Simulation summary

Calculations on a neutral vacant Sc site (Va_Sc) (next to 8 Au and 6 In) in Sc2Au3In (P-3m1, no. 164) (36 atoms/cell) with PBEsol yield a density of states N(E) averaged over approximately EF ± 0.4 eV of 0.515 states/eV per atom.
With PBEsol, we obtain for LuAuSi (P-6m2, no. 187) (remark: doubtful) a density of states N(E) averaged over approximately EF ± 0.4 eV of 0.260 states/eV per atom.
With TM, we obtain for Ir-site Pd (Pd_Ir) in CaNb2Ir2 (I4/mmm, no. 139) (1 out of 10) a density of states N(E) averaged over approximately EF ± 0.4 eV of 0.567 states/eV per atom.
With AM05, we obtain for Si-site Ge (Ge_Si) in Y2PtSi3 (P6/mmm, no. 191) (1 out of 12) a density of states N(E) averaged over approximately EF ± 0.4 eV of 0.336 states/eV per atom.
Calculations on a neutral vacant Co site (Va_Co) in CoCuO3 (R-3, no. 148) (40 atoms/cell) with PBEsol yield a density of states N(E) averaged over approximately EF ± 0.4 eV of 0.813 states/eV per atom, a spin polarization around the Fermi energy of -4.21 %, a total magnetic moment per cell of 2.866 μB and a maximum local spin moment of 0.478 μB.
Calculations on a neutral Pt-on-Ge antisite (site 2 of 3) in MgY2Pt3Ge4 (P-4m2) (30-atom cell) with LDA yield a density of states N(E) averaged over approximately EF ± 0.4 eV of 0.439 states/eV per atom.
With r²SCAN, we obtain for O-site S (S_O) (6-fold site) in BaLaFeNbO6 (I-4, no. 82) (1 out of 24) (remark: doubtful: the cells may be in different spin or electronic states, so their differences needn't come from the stated change) a density of states N(E) averaged over approximately EF ± 0.4 eV of 0.109 states/eV per atom and a maximum local spin moment of 3.590 μB.
With PBEsol, we obtain for Ni substituting for Co in FeCo2Pt (P4/mmm) (1 in 16) a density of states N(E) averaged over approximately EF ± 0.4 eV of 1.051 states/eV per atom, a spin polarization around the Fermi energy of -36.07 %, a total magnetic moment per cell of 49.67 μB and a maximum local spin moment of 2.787 μB.
Calculations on Sb substituting for Ge in Ge2SnTe4 (P-1) (1 in 10) with SG4 yield a density of states N(E) averaged over approximately EF ± 0.4 eV of 0.395 states/eV per atom.
Calculations on LaNiAuSn2 (Cmme, no. 67) with WC yield a density of states N(E) averaged over approximately EF ± 0.4 eV of 0.435 states/eV per atom.
With HSE06, we obtain for Mn5Fe7Co2Ge2 (Pm, no. 6) a density of states N(E) averaged over approximately EF ± 0.4 eV of 0.302 states/eV per atom, a spin polarization around the Fermi energy of -15.39 % and a maximum local spin moment of 3.859 μB.
Calculations on Ge-site Bi (Bi_Ge) in Ca4Ag3Ge (R-3m, no. 166) (1 out of 4) with r2SCAN+SOC yield a density of states N(E) averaged over approximately EF ± 0.4 eV of 0.436 states/eV per atom.